r2SCAN+rVV10 run on Ti dopant at the coincidence-site-lattice interface between Rh(111) and two stacked graphene sheets, 0.81 nm² per solute atom, 13:16 coincidence of surface unit cells, 13.9° in-plane rotation, strain in graphene of -1.6% and -1.6% (remark: not checked against measurements; an idealized interface, with no sites tried inside the graphene; the host has moments that may be an artifact) finished: solute segregation energy to the free Rh fracture surface relative to a substitutional site in bulk Rh (negative if bound) = -0.45 eV
r²SCAN run on Zn at the Rh(111)/TaN(0001) coincidence interface with Ta-terminated WC-type TaN, solute coverage 1 atom per 1.00 nm², 16:13 coincidence cell, 13.9° rotation, TaN strained 1.5% and 1.5% (remark: not checked against measurements; an idealized interface, with no sites tried inside the TaN; the host has moments that may be an artifact; the conductor would break within itself first) finished: free-surface segregation energy of a solute from a substitutional site in bulk Rh to the TaN fracture surface (negative if bound) = -0.09 eV